{"formula": "TeSeO4", "sg": "Cc", "case": "gap: HSE06, wavelength: 589, thickness: 500", "xc": "an independent-particle absorption spectrum (r²SCAN+rVV10, shifted to HSE06's gap)", "calculated absorption onset offset E_onset − E_g [eV]": 0.14, "real refractive index (589 nm)": 2.17, "589 nm birefringence": 0.294}